tetragonal Co4NiPtGa6 intermetallic (I4/mmm); PET-OMat-S (machine-learned potential); lowest optical phonon frequency at Γ (imaginary shown as negative): 38.07 1/cm